First-principles data

Task: estimate the DFT (PBE) result for LaAu2Ge2 (I4/mmm).
Answer: net magnetic moment 0.00 μB per atom

Q: What does r2SCAN+rVV10 give for KMn2SnO6 (Ama2)?
A: The largest atomic moment is 3.27 μB, the magnetisation is 0.00 T and the lead of parallel spins over the best other order is -16 meV per magnetic atom.

Q: What does r2SCAN meta-GGA give for TiS (R-3m)?
A: The formation energy is -1.48 eV per atom.
In experiments on TiS (NiAs type, P63/mmc), the formation enthalpy is -271.96 kJ/mol (298 K).

Task: estimate the r2SCAN meta-GGA result for MnBi (P4/nmm).
Answer: formation energy 0.20 eV per atom
Experiment gives MnBi (P63/mmc) a formation enthalpy of -4.7 kcal/mol (298 K).